First-principles data

cyclo[C(CHC)CCHCHCH] adsorbed on Al-terminated RuAl(100) by rev-vdW-DF2 (remark: this method missed its lab check) -> reaction energy of formation from gaseous CH₄ and gaseous H₂ 8.80 eV
bond scission of adsorbed BH₂Cl that gives BHCl* and H* on copper (111) by r2SCAN+rVV10//rev-vdW-DF2 (remark: not checked against measurements) -> ΔE_rxn (species adsorbed separately) 0.30 eV
Si(100)-(2×1):H (one H on each dimer atom) after adsorbing 5.1 HF per nm², periodic surface cell, 1.18 nm² in area by rev-vdW-DF2//r2SCAN+rVV10 (remark: a rebuilt layer, which a real surface needn't reach; r2SCAN+rVV10 missed its lab check on level shifts) -> shift of the vacuum level from the unmodified surface, relative to the potential deep in the slab 0.45 eV
perovskite CaTiO₃ with 1 N_O and 1 F_O substitutions in 8 formula units, most stable configuration found, fully relaxed, P1 symmetry, pseudocubic a ≤ b ≤ c, clamped single-domain values at 0 K by DFT (LDA) (remark: the same calculation in r2SCAN+rVV10 missed its lab check; functionals disagree on how polar it is; r2SCAN+rVV10 overestimates undoped CaTiO3's permittivity) -> orientationally averaged static dielectric constant 202, a-axis static dielectric constant 92.9, total (electronic + ionic) dielectric constant along b 116, ε_c(0) 396
reaction TiI4* + SiI3* → TiI3* + SiI4* on Si-terminated TiSi(210) (axes b < c < a) by harmonic transition-state theory on RPBE//rev-vdW-DF2 (remark: an adsorbate has partly split; close to its periodic image, so may depend on the cell's size; a lower path, on which other bonds change too, may exist; a much lower path may exist) -> log10 of the forward rate constant in s⁻¹ at 200 °C, per site at unit coverages -8.9, log10 of the forward rate constant in s⁻¹ at 300 °C, per site at unit coverages -5.3, log10 of the forward rate constant in s⁻¹ at 400 °C, per site at unit coverages -2.7, log10 k_b (s⁻¹ per site, unit coverages) at 300 °C -3.9
4H-silicon carbide, zinc substitutional on silicon, 4H phase, Si h-site, charge q = 0, 2 unpaired spins by DFT-PBEsol (remark: rough, as its electronic state depends on the k-points; sensitive to a small gap between the defect's levels) -> k_stretch(Zn–C) for the nearest C 5.9 eV/Å², Zn–C stretching force constant for the 2nd nearest C atom 4.3 eV/Å², Zn–C bond-stretching force constant k (3rd closest C atom) 4.2 eV/Å², Zn–C stretching force constant for the 4th nearest C atom 2.8 eV/Å²
gas-phase dissociative electron attachment e⁻ + In(NMe2) → In + NMe2⁻ by CCSD(T)//ωB97X-D3(BJ) (remark: not checked against measurements) -> thermochemical onset at 0 K 2.02 eV
clean (110) surface of molybdenum, reaction C3H10NSi* + H2 → C3H11NSi + H* at a full inhibitor layer of hexamethyldisilazane (bound by SiMe3(NHSiMe3) → SiC3H10N* + SiC3H9*; 1.3 per nm²), 1.54 nm² of surface per supercell by optB88-vdW//r2SCAN+rVV10 (remark: r2SCAN+rVV10 missed its lab check on layers' densities and losses) -> reaction energy before product desorption, relative to the separated reactants -0.31 eV, ΔE_r for non-interacting reactants going to non-interacting products 1.01 eV, by-product desorption energy 1.32 eV